{"formula": "Sr2CuSi", "sg": "R3m", "xc": "r²SCAN", "mass per unit volume [g/cc]": 3.455, "average nearest-neighbor distance [Å]": 2.826, "unit-cell parameter a [Å]": 4.255, "c [Å]": 24.54, "mean distance between the silicon site and the 3 closest atoms [Å]": 2.457}
{"formula": "CoSc2", "sg": "I4/mcm", "xc": "GGA-PBEsol", "mass per unit volume [g/cc]": 4.616, "average nearest-neighbor distance [Å]": 2.674, "unit-cell parameter a [Å]": 6.214, "c [Å]": 5.547, "mean distance between the scandium site and the 15 closest atoms [Å]": 3.136, "experimental value": "a = 6.375, c = 5.616 Å (CuAl2 type)"}